First-principles data

* AgInS5Zn3 (P1): HSE06 hybrid DFT net magnetization 0.00 μB/atom
* NThZr3 (Pmn2_1): r2SCAN meta-GGA formation energy from the elements -0.71 eV per atom